Calculated properties

KBrF2 (space group R-3m) | DFT-r2SCAN | mean Bader basin volume (K): 20.8 Å³ | mean Bader basin volume (Br): 37.5 Å³ | mean Bader basin volume (F): 16.2 Å³
Ba1 Ge3 K4 O9 (space group C2) | DFT-r2SCAN | field gradient Vzz (Ba): -10.4 ×10²¹ V/m² | field gradient's asymmetry (Ba): 0.19 | quadrupole coupling size (Ba): 59.4 MHz | highest NQR line (Ba): 29.8 MHz
Mn1 Rh9 W2 (space group P4/mmm) | DFT-r2SCAN | mean Bader basin volume (W): 12.9 Å³ | mean Bader basin volume (Mn): 10.4 Å³ | mean Bader basin volume (Rh): 14.7 Å³
Mg2Pd3Ag (space group P4/mmm) | DFT-r2SCAN | permittivity at 633 nm (ε1): -9.4 | permittivity at 633 nm (ε2): 12
Ag1 La1 Ni1 P2 (space group P4/nmm) | DFT-r2SCAN | plasma frequency: 2.91 eV | rms Fermi velocity: 4.66 ×10⁵ m/s | resistivity times mean free path: 30.0 ×10⁻¹⁶ Ω m² | lowest plasma frequency: 2.79 eV | highest plasma frequency: 2.97 eV | resistivity times mean free path along best axis: 29.3 ×10⁻¹⁶ Ω m²
Ce1 Ru1 S3 (space group Pnma) | DFT-r2SCAN | distance to the next valence band: 0.00 eV
Cu6 La6 O17 (space group P312) | DFT-r2SCAN | theoretical band gap: 0.00 eV
Cu10Mn2Fe3Sn5S20 (space group I222) | DFT-r2SCAN | volume: 19.9 Å³/atom
Al1 In5 Mg4 (space group P4/m) | DFT-r2SCAN (remark: metallic, and in good metals electrons carry most of the heat) | bulk over shear modulus: 3.18 | longitudinal sound speed: 3.63 km/s | transverse sound speed: 1.71 km/s | mean sound speed: 1.92 km/s | Debye temperature: 203 K | minimum lattice thermal conductivity: 0.49 W/(m K)
Bi3 Sc4 Te1 (space group Cmmm) | r2SCAN+rVV10 | unscreened plasma energy of free electrons: 3.30 eV | lowest plasmon: 15.70 eV | sunlight absorbed by an opaque piece: 58 % | daylight through a 10 nm film: 30 % | width of hyperbolic range: 0.00 eV | mean interband ε2 from 800 to 2500 nm: 10
Ga2 Ir1 Sc4 Zn1 (space group R-3m) | DFT-r2SCAN (remark: metallic, and in good metals electrons carry most of the heat) | bulk over shear modulus: 1.99 | longitudinal sound speed: 5.03 km/s | transverse sound speed: 2.76 km/s | mean sound speed: 3.07 km/s | Debye temperature: 349 K | minimum lattice thermal conductivity: 0.85 W/(m K)
Cr1 Mo2 Se4 Te2 (space group Pc) | r2SCAN+rVV10 | log moment slope with log volume: 0.34 | hydrostatic bulk modulus: 35.2 GPa
Zn2SnGeAs4 (space group I-4) | DFT-r2SCAN | shear modulus: 39.2 GPa | Young's modulus: 98.1 GPa | Poisson ratio: 0.25 | density: 5.40 g/cm³ | hydrostatic bulk modulus: 65.8 GPa | universal anisotropy index: 0.52
Cu1 Ge3 La1 Sr1 (space group Fmmm) | DFT-r2SCAN | field gradient Vzz (Sr): 0.42 ×10²¹ V/m² | field gradient's asymmetry (Sr): 0.72 | quadrupole coupling size (Sr): 3.08 MHz | highest NQR line (Sr): 0.491 MHz | field gradient Vzz (La): -1.17 ×10²¹ V/m² | field gradient's asymmetry (La): 0.87
Ca1 Cl6 K1 Mn1 (space group C2/c) | r2SCAN+U+rVV10 | formation energy: -1.95 eV/atom
Bi2 Na3 Pu1 Te6 (space group C2/m) | r2SCAN+rVV10 | effective density of valence states at 300 K: 2.5e+20 per cm³ | distance to the next valence band of its spin: 0.03 eV | distance to the valence top of the other spin: 0.37 eV
Ac1 K1 Se4 (space group P4/nbm) | r2SCAN+rVV10 | mean Bader charge (K): 0.82 e | mean Bader charge (Ac): 1.97 e | mean Bader charge (Se): -0.70 e
Cs1 Mg4 Mn6 O15 (space group Im-3m) | r2SCAN+U | magnetisation: 0.85 T | spin polarisation at Fermi level: 100 %
Ca2Ni3AlP4 (space group P-4m2) | DFT-r2SCAN | mean interband ε2 from 800 to 2500 nm: 20
Ni2 Sc1 Sn1 (space group P63/mmc) | DFT-r2SCAN | states at the Fermi level: 0.57 per eV per atom
MgRhGe (space group I4/mmm) | DFT-r2SCAN | wavelength (dip in reflectance): 550 nm | reflectance (dip in reflectance): 44 %
Ac1 Li1 S3 Sr1 (space group P21/m) | r2SCAN+rVV10 shifted to the HSE06 gap | refractive index at 589 nm (at 30° from a): 2.21 | refractive index at 589 nm (along b): 2.26 | refractive index at 589 nm (at 38° from c): 2.27
Cs3Rb2NpS6 (space group C2/m) | r2SCAN+rVV10 | electron density of states mass: 30 m_e | effective density of conduction states at 300 K: 4.2e+21 per cm³ | distance to the next conduction band: 0.38 eV | hole mass: 5.0 m_e | hole density of states mass: 11 m_e | effective density of valence states at 300 K: 8.8e+20 per cm³
Ag3 Pt2 Sc3 (space group P-62m) | DFT-r2SCAN | theoretical band gap with spin-orbit coupling: 0.00 eV
Ti8Zn (space group I4/mmm) | DFT-r2SCAN | electrons per atom (filled shells, Ti 3d): 3.0 | band centre from the Fermi level (filled shells, Ti 3d): -1.18 eV | electrons per atom (filled shells, Zn 3d): 9.9 | band centre from the Fermi level (filled shells, Zn 3d): -6.96 eV
Ca2Pt2Zn (space group Immm) | DFT-r2SCAN | shear modulus: 37.4 GPa | Young's modulus: 98.2 GPa | Poisson ratio: 0.31 | density: 8.53 g/cm³ | hydrostatic bulk modulus: 84.9 GPa | universal anisotropy index: 0.44
Cu1 Pd1 Pt1 Sn1 (space group I-4m2) | DFT-r2SCAN | electrons per atom (filled shells, Pd 4d): 9.4 | band centre from the Fermi level (filled shells, Pd 4d): -3.58 eV | electrons per atom (filled shells, Pt 5d): 9.1 | band centre from the Fermi level (filled shells, Pt 5d): -3.77 eV | electrons per atom (filled shells, Cu 3d): 9.8 | band centre from the Fermi level (filled shells, Cu 3d): -2.85 eV
ScMg2Rh5P2 (space group P4/mbm) | DFT-r2SCAN | width of hyperbolic range: 0.00 eV | mean interband ε2 from 800 to 2500 nm: 33
Cd1 Hg2 S1 Se2 (space group Cmc21) | HSE06+SOC | hole mass in the heaviest direction: 1.2 m_e | hole density of states mass: 0.78 m_e | effective density of valence states at 300 K: 1.7e+19 per cm³
Y2Cu2SnGe (space group P3m1) | DFT-r2SCAN | theoretical band gap: 0.00 eV
Ga4 Ir1 La1 Rh2 (space group R-3m) | DFT-r2SCAN | field gradient Vzz (La): 4.50 ×10²¹ V/m² | field gradient's asymmetry (La): 0.00 | quadrupole coupling size (La): 22.4 MHz | highest NQR line (La): 4.80 MHz | field gradient Vzz (Rh): -1.43 ×10²¹ V/m² | field gradient's asymmetry (Rh): 0.00
Mo1 Pt2 V1 (space group Cmmm) | DFT-r2SCAN | states at the Fermi level per eV per atom of its element (V 3d): 1.03 | states at the Fermi level per eV per atom of its element (Mo 4d): 1.19 | states at the Fermi level per eV per atom of its element (Pt 5d): 0.27